First-principles data

With r2SCAN+D4, we obtain for a neutral In-on-As antisite (site 3 of 6) in In8PAs6Sb (space group Cm) (32-atom cell, from the pure elements) (remark: doubtful: it includes the strain energy of another functional's geometry) a ΔE_f of 1.99 eV.
Calculations on a neutral S vacancy (site 3 of 4) in Ta2NbWS8 (space group P-6m2) (36-atom cell, from the pure elements) with HSE06+D3(BJ) (remark: doubtful: it includes the strain energy of another functional's geometry) yield a ΔE_f of 3.25 eV.
Calculations on a neutral O vacancy in AgBi3O4Br2 (space group Amm2) (30-atom cell, from the pure elements) with MACE-MPA-0 (machine-learned potential) yield a ΔE_f of 2.84 eV.
With DFT (LDA), we obtain for the Ga_Sb[0] defect (next to 2 Al and 2 Ga) in ordered Ga₀.₇₅Al₀.₂₅Sb (space group C222₁, no. 20) (32-atom supercell, elemental reference states) (remark: doubtful: it includes the strain energy of another functional's geometry) a ΔE_f of 1.65 eV.
Calculations on a neutral Cu interstitial in Cs2SrMgBi2 (space group P-4m2) (24-atom cell, from the pure elements) with DFT-PBEsol yield a ΔE_f of 1.61 eV.
With DFT (r2SCAN), we obtain for the Ag_In[0] defect in InAgScY (space group F-43m, no. 216) (32-atom supercell, elemental reference states) a ΔE_f of 0.79 eV.
With PET-MAD-S 1.6 (machine-learned potential), we obtain for the V_S[0] defect (site 1 of 3) in ordered ZnS₀.₅Te₀.₅ (space group Cm, no. 8) (36-atom supercell, elemental reference states) a ΔE_f of 3.86 eV.
Calculations on the Y_Ga[0] defect (site 3 of 3) in ordered YGa₀.₇₅Al₀.₂₅ (space group Pmm2, no. 25) (32-atom supercell, elemental reference states) with r2SCAN+SOC (remark: doubtful: it includes the strain energy of another functional's geometry) yield a ΔE_f of 2.92 eV.